Pd-Pt-Al compound Pd₂Pt₃Al₂ (space group Ibam), (211) surface plane / r2SCAN meta-GGA / work function φ: 4.82 eV
Pt-Ag compound PtAg₃ (space group Pm-3m), (110) surface plane / r2SCAN meta-GGA / work function φ: 4.60 eV
titanium zinc nitride (Ti₂ZnN) (space group Cmcm), (010) surface plane / r2SCAN meta-GGA / work function φ: 4.69 eV
hafnium zirconium oxide (Hf₃Zr₉O₄) (space group R32), (10-10) surface plane / r2SCAN meta-GGA / work function φ: 3.13 eV
Ba-Rh-Pd-Bi compound BaRhPdBi₂ (space group P2₁/m), (103) surface plane / r2SCAN+rVV10 / work function φ: 3.67 eV
Os-Ir compound OsIr₂ (space group Immm), (031) surface plane / r2SCAN meta-GGA / work function φ: 5.45 eV
neodymium ruthenium silicide (NdRuSi₂) (space group P2₁/m), (010) surface plane / r2SCAN meta-GGA / work function φ: 3.83 eV
Ti₂CS₂ (space group P-3m1), (0001) surface plane / r2SCAN meta-GGA / work function φ: 6.30 eV
W-Ni-Pt compound WNiPt (space group C2/c), (001) surface plane, no spin / r2SCAN meta-GGA / work function φ: 5.22 eV
Fe-Co compound Fe₂Co (space group P4/mmm), (111) surface plane / r2SCAN meta-GGA / work function φ: 4.39 eV
Nb10O23 (space group C2/m), (001) surface / r2SCAN meta-GGA / work function φ: 2.82 eV
Ta-W-Mo compound TaW₂Mo (space group C2/m), (111) surface plane / r2SCAN meta-GGA / work function φ: 4.32 eV
Ti-Pd-Au compound TiPd₅Au₄ (space group Cmmm), (010) surface plane / r2SCAN meta-GGA / work function φ: 5.19 eV
calcium copper silicide (CaCu₂Si₂) (space group I4/mmm), (102) surface plane / r2SCAN meta-GGA / work function φ: 3.54 eV
palladium selenide (Pd₇Se₂) (space group P2₁/c), (113) surface plane / r2SCAN meta-GGA / work function φ: 4.99 eV
yttrium nickel phosphide (YNi₄P₄) (space group P4/mmm), (102) surface plane, no spin / r2SCAN meta-GGA / work function φ: 4.33 eV
palladium boride (Pd₅B₂) (space group P-3m1), (0001) surface plane / r2SCAN meta-GGA / work function φ: 4.81 eV
Zr₄SnB₂N₂ (space group P-6m2), (0001) surface plane / r2SCAN meta-GGA / work function φ: 4.90 eV
Re-Co compound Re₃Co (space group P6₃/mmc), (10-10) surface plane / r2SCAN meta-GGA / work function φ: 4.83 eV
NbPtAl (space group Cmcm), (100) surface / r2SCAN meta-GGA / work function φ: 4.41 eV
Pt-Zn compound Pt₂Zn (space group P2/m), (001) surface plane / r2SCAN meta-GGA / work function φ: 4.95 eV
thorium carbide (ThC) (space group P6₃/mmc), (10-13) surface plane / r2SCAN meta-GGA / work function φ: 3.05 eV
Nb-Ru compound Nb₃Ru (space group Fm-3m), (110) surface plane / r2SCAN+rVV10 / work function φ: 4.50 eV
titanium cobalt aluminum silicide (Ti₂Co₂AlSi) (space group P2₁/m), (100) surface plane / r2SCAN meta-GGA / work function φ: 3.39 eV